Calculated properties

[PBEsol + Landauer transport] nickel at a coherent Σ3 (111)[1-10] twin boundary in face-centered cubic rhodium, substitutional solute on the Rh site, 5.33 atoms nm⁻² (remark: the same calculation in r2SCAN missed its lab check on pure metals' clean boundaries; what a magnetic solute adds depends strongly on the functional; the functionals differ on the solute's moment; may not be converged; its magnetic state is unsure): solute-induced increase in specific grain boundary resistance = 0.109 fΩ m², resistance-area product = 0.187 fΩ m², average probability of electron reflection = 29.2 %, Landauer–Büttiker conductance per unit area = 1.560 ×10¹⁵ S/m²
[LAK + Landauer transport] fluorine at a Σ5 (001) twist grain boundary in face-centered cubic copper, substitutional solute on the Cu site, 1.56 atoms nm⁻² (remark: the same calculation in r2SCAN missed its lab check on pure metals' clean boundaries; may not be converged): solute-induced increase in specific grain boundary resistance = 0.095 fΩ m², resistance-area product = 0.251 fΩ m², average probability of electron reflection = 21.7 %, Landauer–Büttiker conductance per unit area = 0.8642 ×10¹⁵ S/m²